Computed values

- free-standing (010) slab of polar orthorhombic (Pca21) HfO2 with 3 cation layers, polar axis ∥ c, adsorbate-free: r2SCAN+rVV10 (remark: not checked against measurements; it may have no barrier to the lower form; only metastable) absolute value of the out-of-plane polar displacement u_OOP (cations relative to anions, slab centre) 0.014 Å